Within DFT (r2SCAN), Tm2Pt in Pnma (remark: 4f moments left out) is found to have a net magnetic moment μ of 0.00 μB/atom.